Relaxed structures from a DFT study of interstitial N at the Si core of the 90° Shockley partial in SiC (F-43m)

They can include metastable forms and reference structures, such as a clean host or a free molecule. Learned potentials proposed many of the starting structures, and made any amorphous part.

The defect in the dipole's cell (C288NSi288, charge +1), relaxed in r2SCAN:
577
Lattice="15.0888 -15.1411 0.0158 16.9147 15.1411 -0.0209 0 0 12.3218" pbc="T T T"
C 17.402 -10.405 0.011
Si 19.155 -9.756 0.022
C 8.439 -7.89 0.011
C 13.82 -7.88 0.007
C 19.14 -7.881 0.018
Si 15.606 -7.255 0.009
Si 20.907 -7.259 0.023
Si 10.234 -7.242 0.008
C 15.638 -5.364 0.008
C 20.925 -5.386 0.019
C 10.257 -5.323 0.004
Si 22.697 -4.786 0.03
Si 12.075 -4.708 0.011
Si 17.428 -4.738 0.009
C 22.75 -2.902 0.027
C 27.844 -2.915 0.005
C 12.164 -2.809 0.021
C 17.532 -2.849 0.003
Si 14.016 -2.195 0.014
C 14.271 -0.31 0.019
Si 16.085 0.323 0
C 16.276 2.21 0.005
C 27.272 2.158 0.001
C 11.056 2.329 0.017
Si 18.081 2.839 -0.002
Si 12.819 2.894 0.016
C 18.152 4.729 0.002
C 23.549 4.675 0.025
C 7.581 4.79 -0.008
C 12.861 4.761 0.016
Si 19.949 5.347 0.004
Si 25.352 5.324 0
Si 9.347 5.395 0.006
Si 14.628 5.376 0.009
C 9.339 7.245 0.008
C 19.961 7.245 -0.001
C 14.631 7.254 0.009
Si 11.103 7.858 0.027
Si 16.396 7.885 0
Si 21.75 7.874 0.001
C 16.356 9.772 -0.008
C 21.72 9.776 -0.014
Si 12.825 10.358 0.006
Si 18.118 10.402 -0.015
Si 23.546 2.751 0.062
C 11.079 9.718 0.051
Si 24.521 -2.322 0.171
Si 10.864 0.486 0.162
C 25.057 -0.499 0.603
Si 8.672 0.487 1.098
C 26.591 -0.492 1.312
C 13.06 -12.935 1.54
Si 14.822 -12.297 1.543
C 14.742 -10.407 1.546
Si 16.509 -9.775 1.549
C 11.125 -7.882 1.549
C 16.491 -7.887 1.549
Si 12.925 -7.251 1.549
C 7.532 -5.32 1.538
Si 9.342 -4.653 1.521
Si 14.765 -4.73 1.549
C 20.145 -2.872 1.545
C 3.791 -2.845 1.53
C 14.872 -2.838 1.549
C 9.35 -2.694 1.485
Si 5.561 -2.205 1.527
Si 16.694 -2.206 1.541
C 22.17 -0.385 1.49
C 5.316 -0.31 1.531
C 16.948 -0.321 1.521
Si 3.488 0.322 1.532
Si 18.767 0.308 1.497
Si 30.181 0.312 1.501
C 3.288 2.212 1.529
C 18.964 2.195 1.529
C 8.478 2.314 1.492
Si 26.271 2.725 1.548
Si 20.797 2.798 1.533
Si 5.023 2.863 1.533
Si 15.43 2.852 1.548
Si 10.216 2.961 1.55
C 15.495 4.738 1.548
C 20.845 4.702 1.541
C 26.244 4.664 1.535
Si 6.712 5.379 1.547
Si 17.275 5.364 1.543
C 22.66 7.238 1.544
C 17.284 7.254 1.54
Si 19.062 7.877 1.537
C 13.711 9.754 1.549
C 19.024 9.772 1.527
Si 15.46 10.396 1.533
Si 20.799 10.4 1.524
C 15.37 12.282 1.517
Si 17.108 12.927 1.511
C 16.903 14.82 1.501
C 20.05 -10.401 1.552
Si 11.13 -9.803 1.55
C 21.782 -7.9 1.56
Si 18.261 -7.256 1.554
Si 23.546 -7.291 1.562
Si 7.538 -7.248 1.55
C 18.289 -5.374 1.55
C 23.539 -5.445 1.566
C 12.957 -5.349 1.551
Si 20.064 -4.756 1.555
Si 25.289 -4.834 1.629
Si 21.921 -2.274 1.557
Si 26.963 -2.327 1.553
Si 11.29 -2.139 1.555
C 11.691 -0.273 1.628
Si 13.485 0.34 1.578
C 13.646 2.229 1.556
C 10.225 4.805 1.554
Si 22.653 5.318 1.563
Si 11.995 5.393 1.557
C 11.989 7.252 1.563
Si 13.749 7.879 1.551
C 25.261 -2.992 1.716
C 24.386 2.105 1.654
Si 23.919 0.231 1.867
C 8.091 -0.297 2.73
Si 8.329 -2.156 2.998
C 29.283 -0.335 3
Si 21.341 0.266 3.02
Si 27.404 0.266 2.957
Si 6.218 0.368 3.033
Si 14.464 12.918 3.049
C 15.73 -12.93 3.079
Si 17.481 -12.295 3.081
C 12.052 -10.42 3.085
C 17.404 -10.411 3.086
Si 13.834 -9.781 3.084
Si 19.159 -9.775 3.088
C 8.437 -7.889 3.092
C 13.82 -7.885 3.086
C 19.136 -7.901 3.091
Si 15.605 -7.256 3.087
Si 20.897 -7.281 3.095
Si 10.227 -7.226 3.085
C 15.64 -5.365 3.088
C 20.902 -5.423 3.094
C 10.239 -5.286 3.077
Si 22.667 -4.846 3.099
Si 6.593 -4.717 3.079
Si 12.068 -4.698 3.088
Si 17.427 -4.737 3.088
C 22.673 -3.021 3.093
C 27.847 -2.899 3.1
C 6.523 -2.823 3.061
C 12.152 -2.801 3.091
C 17.529 -2.849 3.084
Si 2.861 -2.215 3.071
Si 14.023 -2.185 3.089
Si 19.322 -2.225 3.082
C 2.648 -0.322 3.06
C 14.336 -0.305 3.091
C 19.546 -0.338 3.059
Si 0.838 0.319 3.055
Si 16.127 0.324 3.076
C 5.921 2.237 3.067
C 16.294 2.213 3.081
C 21.66 2.153 3.097
C 27.248 2.164 3.06
C 11.053 2.321 3.1
Si 18.093 2.838 3.075
Si 29.036 2.82 3.054
Si 7.645 2.877 3.086
Si 12.823 2.899 3.096
C 18.158 4.729 3.08
C 23.546 4.676 3.126
C 7.607 4.754 3.085
C 12.864 4.768 3.097
Si 19.953 5.345 3.081
Si 25.351 5.323 3.083
Si 9.351 5.41 3.091
Si 14.632 5.38 3.089
C 19.963 7.244 3.077
C 9.338 7.259 3.093
C 14.633 7.256 3.089
Si 11.109 7.857 3.109
Si 16.398 7.886 3.081
Si 21.751 7.872 3.08
C 11.089 9.706 3.133
C 16.356 9.772 3.074
C 21.722 9.776 3.066
Si 12.825 10.364 3.095
Si 18.118 10.401 3.067
C 18.022 12.291 3.054
Si 10.93 0.46 3.158
Si 23.535 2.753 3.184
Si 24.354 -2.347 3.269
N 9.291 0.008 3.567
C 23.842 -0.514 3.732
C 22.304 -0.504 4.407
C 26.735 -0.379 4.542
C 13.045 -12.937 4.613
Si 14.815 -12.301 4.616
C 14.738 -10.41 4.623
C 20.052 -10.397 4.625
Si 11.148 -9.779 4.625
Si 16.507 -9.777 4.623
C 11.135 -7.867 4.621
C 16.488 -7.89 4.627
C 21.782 -7.89 4.635
Si 18.259 -7.26 4.626
Si 23.548 -7.279 4.649
Si 7.536 -7.246 4.633
Si 12.93 -7.244 4.624
C 18.284 -5.38 4.629
C 7.528 -5.32 4.623
C 12.961 -5.345 4.622
Si 20.058 -4.769 4.629
Si 14.767 -4.727 4.626
Si 9.329 -4.64 4.619
C 20.132 -2.896 4.625
C 3.8 -2.841 4.613
C 14.875 -2.836 4.626
C 9.319 -2.667 4.603
Si 21.904 -2.33 4.615
Si 26.958 -2.27 4.63
Si 5.572 -2.201 4.599
Si 16.694 -2.203 4.625
Si 11.288 -2.114 4.623
C 5.336 -0.304 4.563
C 11.762 -0.251 4.637
C 16.94 -0.318 4.625
Si 3.501 0.326 4.58
Si 13.527 0.35 4.632
Si 18.745 0.313 4.607
Si 30.156 0.31 4.557
C 3.291 2.214 4.6
C 13.665 2.24 4.632
C 18.952 2.202 4.62
Si 20.778 2.814 4.622
Si 26.342 2.806 4.633
Si 5.024 2.866 4.599
Si 15.444 2.858 4.624
Si 10.237 2.994 4.645
C 15.503 4.744 4.627
C 20.839 4.713 4.627
C 26.28 4.71 4.618
C 10.233 4.827 4.633
Si 22.646 5.33 4.647
Si 6.711 5.39 4.615
Si 12.005 5.405 4.639
Si 17.282 5.367 4.622
C 22.657 7.245 4.626
C 11.994 7.26 4.648
C 17.288 7.256 4.621
Si 13.754 7.882 4.631
Si 19.066 7.879 4.617
C 13.716 9.752 4.629
C 19.028 9.774 4.609
Si 15.461 10.401 4.613
Si 20.803 10.402 4.605
C 15.369 12.289 4.596
Si 17.108 12.93 4.59
C 16.894 14.822 4.561
C 23.542 -5.427 4.652
Si 25.299 -4.822 4.688
C 25.276 -2.972 4.741
C 24.56 2.14 4.739
C 8.486 2.355 4.7
Si 24.989 0.259 4.951
Si 8.912 0.605 5.138
C 10.253 -5.312 6.145
C 2.655 -0.312 6.126
C 19.632 -0.341 6.108
C 29.364 -0.338 6.114
Si 0.828 0.321 6.126
Si 21.513 0.257 6.051
Si 27.569 0.265 6.075
Si 6.042 0.363 6.13
Si 10.984 0.542 6.126
C 21.692 2.154 6.139
Si 29.047 2.831 6.146
Si 18.123 10.407 6.148
C 18.029 12.299 6.135
Si 14.47 12.91 6.137
C 15.722 -12.928 6.152
Si 17.472 -12.29 6.151
C 12.056 -10.412 6.166
C 17.403 -10.404 6.16
Si 13.837 -9.776 6.165
Si 19.155 -9.754 6.156
C 8.439 -7.887 6.174
C 13.821 -7.88 6.166
C 19.141 -7.879 6.164
Si 15.606 -7.254 6.167
Si 20.906 -7.254 6.171
Si 10.233 -7.235 6.159
C 15.639 -5.362 6.168
C 20.925 -5.383 6.173
Si 22.698 -4.784 6.19
Si 6.591 -4.712 6.162
Si 12.074 -4.703 6.157
Si 17.428 -4.736 6.168
C 22.75 -2.9 6.188
C 27.844 -2.912 6.166
C 6.515 -2.816 6.155
C 12.166 -2.805 6.151
C 17.532 -2.847 6.166
Si 2.871 -2.205 6.152
Si 8.304 -2.154 6.161
Si 14.023 -2.189 6.163
Si 19.333 -2.223 6.158
C 14.31 -0.307 6.179
Si 16.105 0.325 6.165
C 16.287 2.214 6.168
C 27.272 2.158 6.161
C 5.884 2.253 6.155
C 11.108 2.389 6.184
Si 18.087 2.842 6.16
Si 23.546 2.752 6.225
Si 12.857 2.926 6.177
Si 7.58 2.976 6.174
C 18.156 4.732 6.165
C 23.55 4.677 6.188
C 7.579 4.814 6.176
C 12.88 4.786 6.176
Si 19.952 5.349 6.166
Si 25.352 5.326 6.162
Si 9.348 5.41 6.175
Si 14.642 5.391 6.17
C 19.964 7.248 6.161
C 9.34 7.256 6.176
C 14.639 7.265 6.171
Si 11.106 7.865 6.19
Si 16.402 7.892 6.162
Si 21.752 7.877 6.163
C 11.08 9.723 6.214
C 16.361 9.778 6.155
C 21.723 9.78 6.15
Si 12.826 10.362 6.168
Si 24.521 -2.321 6.332
C 7.794 -0.292 6.285
C 25.057 -0.498 6.764
C 26.592 -0.49 7.472
C 9.398 -2.748 7.638
C 16.903 14.823 7.649
C 13.059 -12.933 7.697
Si 14.82 -12.295 7.698
C 14.742 -10.405 7.703
C 20.03 -10.361 7.697
Si 11.131 -9.802 7.707
Si 16.509 -9.773 7.703
C 11.126 -7.881 7.703
C 16.492 -7.886 7.706
C 21.773 -7.867 7.718
Si 18.262 -7.256 7.708
Si 23.545 -7.281 7.726
Si 7.541 -7.242 7.715
Si 12.925 -7.249 7.706
C 18.29 -5.374 7.708
C 23.54 -5.438 7.729
C 7.542 -5.307 7.701
C 12.954 -5.343 7.705
Si 20.064 -4.755 7.713
Si 9.358 -4.675 7.678
Si 14.764 -4.728 7.708
C 20.145 -2.872 7.706
C 3.813 -2.823 7.703
C 14.866 -2.835 7.711
Si 21.921 -2.273 7.718
Si 26.964 -2.325 7.714
Si 5.586 -2.154 7.702
Si 16.69 -2.206 7.705
Si 11.301 -2.146 7.674
C 22.17 -0.384 7.653
C 5.253 -0.264 7.692
C 11.64 -0.263 7.688
C 16.936 -0.32 7.698
Si 3.444 0.342 7.685
Si 13.463 0.345 7.7
Si 18.762 0.308 7.667
Si 30.18 0.314 7.655
C 3.258 2.229 7.682
C 13.652 2.229 7.715
C 18.963 2.196 7.695
C 8.434 2.335 7.719
Si 26.272 2.725 7.709
Si 20.798 2.8 7.696
Si 4.971 2.917 7.671
Si 10.217 2.934 7.721
Si 15.434 2.853 7.709
C 15.498 4.739 7.71
C 20.847 4.705 7.704
C 26.246 4.664 7.696
C 10.215 4.786 7.719
Si 22.654 5.321 7.726
Si 6.688 5.428 7.697
Si 11.992 5.385 7.717
Si 17.278 5.368 7.705
C 11.986 7.246 7.726
C 22.664 7.246 7.706
C 17.289 7.258 7.703
Si 13.748 7.877 7.712
Si 19.069 7.886 7.699
C 13.711 9.752 7.711
C 19.035 9.783 7.691
Si 15.46 10.397 7.695
Si 20.813 10.42 7.688
C 15.369 12.283 7.678
Si 17.107 12.929 7.671
Si 25.29 -4.831 7.792
C 24.387 2.105 7.816
C 25.261 -2.99 7.878
Si 8.262 0.522 7.862
Si 23.92 0.231 8.03
Si 27.405 0.266 9.117
C 15.716 -12.927 9.24
Si 17.46 -12.283 9.243
C 12.053 -10.419 9.245
C 17.396 -10.402 9.247
Si 13.836 -9.78 9.245
C 13.82 -7.882 9.246
Si 15.606 -7.257 9.248
Si 10.233 -7.237 9.245
C 15.638 -5.365 9.249
C 10.249 -5.309 9.237
Si 6.645 -4.654 9.242
Si 12.069 -4.698 9.246
Si 17.428 -4.74 9.25
C 17.527 -2.852 9.247
C 12.142 -2.789 9.249
C 6.642 -2.668 9.231
Si 2.856 -2.202 9.231
Si 19.321 -2.228 9.244
Si 8.597 -2.148 9.22
C 2.609 -0.309 9.215
C 9.155 -0.314 9.197
C 19.544 -0.34 9.223
C 29.285 -0.334 9.159
Si 0.814 0.323 9.213
Si 16.085 0.325 9.244
Si 21.34 0.266 9.183
Si 5.978 0.531 9.238
C 16.282 2.211 9.247
C 27.249 2.164 9.22
C 5.816 2.375 9.227
Si 18.088 2.838 9.239
Si 29.037 2.821 9.214
Si 7.557 3.011 9.237
C 18.158 4.732 9.242
C 7.574 4.837 9.239
Si 25.353 5.322 9.243
Si 14.621 5.366 9.249
Si 19.957 5.353 9.243
C 14.627 7.246 9.25
C 19.974 7.26 9.238
Si 16.394 7.882 9.242
Si 21.768 7.896 9.241
C 16.356 9.769 9.235
C 21.757 9.824 9.228
Si 18.118 10.403 9.228
C 18.019 12.292 9.214
Si 14.463 12.918 9.21
Si 19.147 -9.757 9.25
C 8.44 -7.89 9.252
C 19.131 -7.888 9.252
Si 20.891 -7.265 9.258
C 20.9 -5.413 9.256
Si 22.666 -4.841 9.261
C 22.673 -3.018 9.255
C 27.847 -2.9 9.261
Si 14.006 -2.19 9.251
C 14.247 -0.304 9.262
Si 10.883 0.363 9.262
C 11.022 2.241 9.252
C 21.66 2.153 9.259
Si 23.535 2.753 9.345
Si 12.8 2.863 9.253
C 12.847 4.739 9.255
C 23.547 4.676 9.287
Si 9.346 5.412 9.254
C 9.339 7.259 9.255
Si 11.107 7.854 9.271
C 11.089 9.704 9.295
Si 12.825 10.362 9.256
Si 24.354 -2.346 9.43
C 23.843 -0.514 9.893
Si 8.165 0.53 10.473
C 22.305 -0.504 10.568
C 26.737 -0.379 10.703
C 5.197 -0.275 10.74
Si 30.153 0.31 10.722
C 8.427 2.331 10.742
Si 17.102 12.929 10.75
C 16.887 14.823 10.728
C 13.043 -12.937 10.777
Si 14.812 -12.3 10.782
C 14.737 -10.409 10.787
C 20.031 -10.362 10.803
Si 11.15 -9.781 10.788
Si 16.506 -9.776 10.791
C 11.136 -7.871 10.786
C 16.488 -7.89 10.791
C 21.775 -7.871 10.802
Si 18.259 -7.26 10.795
Si 23.546 -7.277 10.811
Si 7.539 -7.245 10.792
Si 12.93 -7.243 10.787
C 18.284 -5.381 10.793
C 23.542 -5.426 10.813
C 7.542 -5.312 10.784
C 12.958 -5.341 10.787
Si 20.057 -4.769 10.795
Si 25.299 -4.822 10.849
Si 9.357 -4.682 10.792
Si 14.766 -4.727 10.789
C 20.132 -2.897 10.788
C 3.805 -2.831 10.765
C 9.395 -2.757 10.802
C 14.866 -2.835 10.789
Si 21.904 -2.33 10.777
Si 26.958 -2.27 10.791
Si 5.574 -2.157 10.755
Si 11.287 -2.153 10.82
Si 16.686 -2.207 10.786
C 16.916 -0.321 10.782
Si 3.42 0.338 10.755
Si 13.424 0.344 10.823
Si 18.733 0.312 10.766
C 3.256 2.228 10.77
C 13.634 2.223 10.797
C 18.947 2.2 10.781
Si 15.424 2.848 10.787
Si 20.776 2.814 10.783
Si 26.343 2.805 10.794
Si 4.971 2.916 10.785
Si 10.2 2.91 10.784
C 15.491 4.734 10.788
C 20.839 4.714 10.787
C 26.282 4.708 10.778
C 10.214 4.769 10.787
Si 22.647 5.332 10.807
Si 6.692 5.418 10.789
Si 11.985 5.375 10.799
Si 17.274 5.363 10.783
C 11.984 7.238 10.807
C 17.286 7.253 10.781
C 22.661 7.25 10.786
Si 13.745 7.869 10.792
Si 19.067 7.881 10.778
C 13.712 9.742 10.789
C 19.032 9.777 10.768
Si 15.457 10.395 10.773
Si 20.809 10.415 10.765
C 15.364 12.285 10.756
C 25.276 -2.972 10.902
C 11.57 -0.266 10.871
C 24.561 2.14 10.899
Si 24.99 0.259 11.112
C 7.755 -0.301 12.034
Si 21.513 0.256 12.209
Si 27.569 0.264 12.238
C 15.72 -12.929 12.324
Si 17.469 -12.291 12.332
C 12.055 -10.413 12.33
Si 13.837 -9.777 12.329
Si 6.589 -4.717 12.321
C 6.508 -2.823 12.303
Si 2.862 -2.209 12.31
Si 8.296 -2.154 12.25
Si 19.333 -2.224 12.318
C 2.634 -0.315 12.312
C 19.632 -0.342 12.262
C 29.365 -0.339 12.279
Si 0.818 0.319 12.302
Si 6.013 0.349 12.274
C 5.88 2.243 12.297
C 21.692 2.153 12.298
Si 29.047 2.831 12.311
Si 7.588 2.943 12.307
C 18.022 12.294 12.291
Si 14.469 12.908 12.298
